First-principles data

With r2SCAN+rVV10//rev-vdW-DF2, we obtain for Co(CO)3(NO)* ⟶ Co(CO)2(NO)* + CO* on Al/Co-terminated CoAl(110) with a C2H5 areal density of 3.3 per nm² (supercell area of 0.91 nm²) (remark: the same calculation in rev-vdW-DF2 missed its lab check on clean surfaces' barriers; the energy of spin polarization is rev-vdW-DF2's; the saddle has no imaginary mode on a rigid slab; the slab's lower magnetic state isn't used; further bonds break past the saddle) an activation barrier relative to the adsorbed reactant of 0.27 eV.
With DD-PBE0 on HSE06 geometries, we obtain for Hg on Si's site in zinc-blende SiGe [F-43m] (an ordered alloy, charge 0, spin 1, about C3v symmetry, nucleus: Hg with 4 Ge at 2.49 to 2.59 Å, part of the defect, 2.59 Å from the atom with the most spin) (remark: the ground state is unsure; the isotropic part lacks core polarization) an A_iso(¹⁹⁹Hg) of -258 MHz and an anisotropic ¹⁹⁹Hg hyperfine constant b (A∥ = a + 2b) of -57.7 MHz.
With ωB97X-D3(BJ), we obtain for the transition state of the gas-phase abstraction Al(CH3CH(CH3)O)(CH3)2 + NH2 → Al(CH3CH(CH3)O)(CH2)(CH3) + NH3 (along the doublet reaction coordinate) a magnitude of the imaginary wavenumber of 1472 cm-1, a r_Al–N (extra reactant–reactant bond) of 1.91 Å, a Mayer bond order (MBO) of the additional Al–N bond linking the reactants of 0.75, a Hirshfeld partial charge summed over the first reactant's atoms of 0.05 e and a net spin population on the first reactant fragment of 0.91.
With r²SCAN, we obtain for O diffusion along the coincidence-site-lattice interface between Cu(111) and β-Si3N4(0001) (9:1 coincidence cell, rotation angle 0°, Si3N4 strained by -0.3% and -0.3%) (remark: this method missed its lab check; an idealized interface) an energy barrier for interstitial oxygen migration parallel to [-101] of 2.97 eV and an energy barrier for interstitial oxygen migration parallel to [1-21] of 2.97 eV.
Calculations on the surface reaction Al(C2H5)Br2* → Al(C2H5)Br* + Br* on aluminum-terminated D023-ZrAl3(110) with RPBE//rev-vdW-DF2 yield an activation barrier relative to the adsorbed reactant of 0.02 eV and an Ea,app (from the gas-phase reactant) of -1.07 eV.
Calculations on the point defect Be(Zr) in monoclinic ZrO2 (charge -1, spin 1/2, about C1 symmetry, nucleus: Zr with 7 O at 2.03 to 2.38 Å, 2.12 Å from the atom with the most spin) with r2SCAN on HSE06 geometries (remark: this charge is never the stable one; the isotropic part lacks core polarization; in a test radical the isotropic part was over 25% off the all-electron value) yield an anisotropic component (A∥ − A_iso)/2 of the ⁹¹Zr hyperfine tensor of -1.32 MHz.
Calculations on an O vacancy (charge 0; 3.4 Å into the amorphous SiO2 from the interface at the C face (000-1) of 4H-SiC; nearest its centre are Si at 1.2 Å, Si at 1.4 Å and O at 2.2 Å) in a stack of nitrided SiO2 on the polar faces of 4H-SiC with PBEsol on HSE06 geometries (remark: atoms' shifts narrowly missed their lab check; one small model of the interface) yield an initial-state Si 2p BE with the defect minus that without it, for one atom 3.7 Å from the defect center of 0.21 eV, an initial-state O 1s BE with the defect minus that without it, for one atom 3.8 Å from the defect center of 0.04 eV, an initial-state Si 2p BE with the defect minus that without it, for one atom 3.8 Å from the defect center of 0.08 eV and an average initial-state Si 2p BE shift due to the defect for 2 atoms 4.1 Å from its center of 0.03 eV.
With r²SCAN, we obtain for a freestanding [100]-oriented nanowire, 0.45 nm in diameter, of tetragonal Ta2Si [I4/mcm] (wire stoichiometry Ta4Si2, 6 atoms in the 1D unit cell) a density of states at the Fermi level of 1.09 states/(eV atom).
Calculations on HCN* on Pt(111) with rev-vdW-DF2 yield a zero-point energy change on adsorption (ΔZPE) of 0.06 eV, a q_Bader(ads) of -0.21 e, a Δφ on adsorption at 1.29 nm² per adsorbate of -0.20 eV and a largest harmonic frequency of the adsorbed species of 3010 cm-1.
With HSE06 (relaxed in HSE06), we obtain for the Cl-for-O substitution in amorphous Ga-Zn oxide with 1 Ga to every 2 Zn (O site, d(Ga–O) = 1.86, 1.88 Å and d(Zn–O) = 1.96 Å in the defect-free cell) (remark: a learned potential made the glass; not checked against measurements; one site in one model; includes a lasting rearrangement of the glass) an energy of the oxygen vacancy filling reaction with half a molecule of Cl2 (defect charge 0 unfilled and +1 filled, Fermi level at the conduction band minimum, negative if favoured) of -1.70 eV and an energy of the oxygen vacancy filling reaction with half a molecule of Cl2 (defect charge +2 unfilled and +1 filled, Fermi level at the conduction band minimum, negative if favoured) of -2.79 eV.
With RPBE+D4, we obtain for Ta substituting for Co at the coincidence interface of Si-terminated CoSi2(111) with two sheets of graphene (area per solute 1.10 nm², commensurate at 3:7 surface cells, twist angle of 10.9°, in-plane strains of 0.1% and 0.1% in the graphene) (remark: the same calculation in r2SCAN missed its lab check; an idealized interface, with no sites tried inside the graphene; a lower, rearranged form isn't counted) a solute-induced change in the work of separation per solute atom in the Rice-Wang model, solute on the CoSi2 side after fracture (negative = embrittling) of 0.08 eV.
With PBE0-D3(BJ)/SMD//B3LYP-D4, we obtain for the aqueous SiF3-OSi(OH)3 + H3PO4 + H3O⁺ reaction (Si–O cleavage, SiO2 cluster model) (3 additional explicit water molecules, 1 M preassociated etchant, associative pathway) (remark: this method missed its lab check) a Gibbs free energy of the product complex relative to the separated reactants at 25 °C of 31.5 kJ mol⁻¹.
With HSE06 on r2SCAN geometries, we obtain for a Zn atom (bonded to 4 O; 3.96 Å from the defect) at an O vacancy holding one H (charge +1; as H on metal; the missing O was bonded to 2 In and 2 Zn; nearest metals In at 1.8 Å, In at 2.1 Å, Zn at 2.4 Å, Zn at 2.7 Å and Zn at 2.9 Å) in amorphous phase of In-Ga-Zn-O with 5:1:6 cation stoichiometry (remark: such values missed their lab check; a learned potential made the glass; includes a lasting rearrangement of the glass) an electric quadrupole interaction constant C_Q(⁶⁷Zn) of -9.2 MHz.
Calculations on Br migration by the interstitial mechanism in IrSi [Pnma] (at rest Br takes a site of Si and pushes that atom out, at the highest saddle for diffusion within the (001) plane, Br next to 3 Ir and 3 Si, host Si displaced off the lattice sites) with r²SCAN yield a vibrational quantum of Br for the lower of two modes orthogonal to the reaction coordinate (rigid host) of 25 meV and an energy ħω of the higher of the two Br modes transverse to the diffusion path (frozen lattice) of 41 meV.
Calculations on N(O)–Ti(Hf) in monoclinic HfO2 (charge 0, spin 1/2, on the O site with 3 Hf at a mean 2.08 Å, about C1 symmetry, nucleus: O with 3 Hf at 2.13 to 2.22 Å and 1 Ti at 2.29 Å, 2.89 Å from the atom with the most spin) with r2SCAN on HSE06 geometries (remark: this charge is never the stable one) yield a ¹⁷O quadrupole coupling constant of -1.32 MHz and an integrated spin magnetization in the atom's Voronoi volume of 0.020 electrons.
Calculations on an O atom (bonded to 1 Ga and 2 Zn; 3.73 Å from the defect) at interstitial H (charge +1; as a hydroxyl; nearest metals Ga at 2.4 Å, Zn at 2.5 Å, Ga at 2.7 Å, Zn at 2.8 Å and In at 2.9 Å) in amorphous phase of In-Ga-Zn-O with 1:1:2 cation stoichiometry with r²SCAN (remark: such values missed their lab check; a learned potential made the glass) yield a C_Q (e²qQ/h) of ¹⁷O of 4.70 MHz and an asymmetry parameter of the nuclear quadrupole interaction of 0.44.
With rev-vdW-DF2, we obtain for the band of the Mo-O stretch of O bonded to two Al and Mo (mixed with the Al-O stretch of OH bonded to two Al; Al-O stretch of O bonded to two Al and Mo; one mode per cell) at the reacting site after the step O-H* + MoOCl4 → O-MoOCl3* + HCl on hydroxylated (0001) surface of α-Al2O3 at a bridging OH coverage of 15.3 nm⁻² (1.4 nm² surface cell) (remark: such values missed their lab check in r2SCAN+rVV10; the product may have lower forms; less sure, as it couples to atoms that were held) a harmonic frequency ω of 725 cm-1.
Calculations on diffusion of the pair of substitutional S and a vacancy on Ni sites along the Σ9 (221)[1-10] symmetric tilt grain boundary in CsCl-type NiAl with r²SCAN (remark: not checked against measurements) yield a defect segregation energy with respect to bulk NiAl (negative = bound) of -1.46 eV.
With r²SCAN, we obtain for an extra Sn atom in amorphous Ni50Ta50 (relaxed from the largest voids, mean over sites) (remark: this method missed its lab check; a learned potential made the glass; some hops end in hardly any well; single hops understate the barrier to diffusion) a minimum single-hop barrier of 1.68 eV.
Calculations on gaseous MoS (name: molybdenum monosulfide) with binary-encounter-Bethe (BEB) theory on G0W0 levels//ωB97X-D3(BJ) (remark: not checked against measurements) yield a kiz (Maxwellian, Te = 2 eV) of 1.2e-15 m³/s, a kiz (Maxwellian, Te = 3 eV) of 6.5e-15 m³/s, a kiz (Maxwellian, Te = 5 eV) of 3e-14 m³/s and a kiz (Maxwellian, Te = 10 eV) of 1.1e-13 m³/s.
Calculations on an intact Si–O bond close to the interface of SiO2 on Si0.5Ge0.5(001) strained to the Si lattice (0.8 Å into the amorphous SiO2 from interface 1, total charge 0, reaction: Si-O + H2 → Si-H + H-O) with HISS (remark: one path at one site in one model; not checked against measurements) yield a forward activation energy of 3.15 eV, a reverse reaction barrier of 0.80 eV and a reaction energy of 2.35 eV.
Calculations on XeF2 on the unpassivated (111) face of bixbyite-phase In2O3 (undissociated, 0.56 molecules/nm²) with r2SCAN+rVV10 (remark: at best metastable, as a reacted form is lower in r2SCAN+rVV10) yield a shortest bond length between an F atom of the adsorbate and an In atom of the surface of 2.37 Å and a largest Δd(Xe-F) on adsorption of 0.105 Å.
With r2SCAN+rVV10//rev-vdW-DF2, we obtain for Cl loss from MoCl5* to give MoCl4* and Cl* on the Si-terminated (112) facet of tetragonal-phase MoSi2 already carrying 5.6 I adatoms per nm² (supercell area of 1.24 nm²) (remark: the same calculation in rev-vdW-DF2 missed its lab check on clean surfaces' barriers; the surface itself rearranges; the layer rearranges into a higher form than its reference, and a lower one may exist; the search may have missed a lower arrangement of the layer; it binds differently on the clean surface) a change in apparent activation energy relative to the clean surface, both measured from the gas phase of 2.59 eV.
With DD-PBE0 on HSE06 geometries, we obtain for La(Hf)–W(Hf) in ordered Hf0.5Zr0.5O2 [Pc] (polar orthorhombic phase, Hf and Zr in alternate (001) planes, charge -1, spin 1, about C1 symmetry, nucleus: O with 1 W at 2.07 Å, 1 Hf at 2.14 Å and 1 Zr at 2.15 Å, 2.07 Å from the atom with the most spin) an isotropic ¹⁷O hyperfine constant A_iso of 1.74 MHz, an anisotropic part b of the ¹⁷O hyperfine interaction (A∥ = a_iso + 2b) of 2.00 MHz and an integrated spin magnetization in the atom's Voronoi volume of 0.065 electrons.